amorphous SiO2 with 4.1 OH per nm², reaction O-H* + SiH3(NMe2) → O-SiH3* + HNMe2 (first ligand exchange), 1.45 nm² cell by r2SCAN+rVV10 (remark: one patch of a glass that a learned potential made) => difference in zero-point energy between the transition state and the adsorbed state -0.02 eV, ΔE_ZPE of the TS with respect to the separated reactants 0.04 eV, ZPE correction to the adsorption energy of the unreacted adsorbed state 0.06 eV, zero-point vibrational contribution to the energy of reaction, from isolated reactants to isolated products 0.02 eV
Si(100)-(2×1), with one F on each dimer atom, etch step (*Si)2(*SiF)SiF + HF(g) → (*Si)(*SiF)SiF2 + *SiH (HF breaking the Si-Si back bond; biaxially strained by +2%), 1.23 nm² cell by r2SCAN+rVV10 => change in zero-point energy from the adsorbed reactant to the transition state -0.08 eV, ΔE_ZPE of the transition state vs. separated reactants -0.02 eV, zero-point energy correction to the adsorption energy prior to reaction 0.05 eV, vibrational zero-point correction to the product energy with respect to the infinitely separated reactants 0.02 eV
otherwise clean Ge(001)-2×1, reaction H* + H* → H2(g) (recombinative desorption) at the two atoms of one dimer (Ge-H and Si-H), 2.56 nm² cell by r2SCAN+rVV10 (remark: other bonds change too; the surface rearranged as it relaxed) => ZPVE correction to the activation barrier -0.10 eV, ZPE correction to the reaction energy, with separated products as the final state -0.15 eV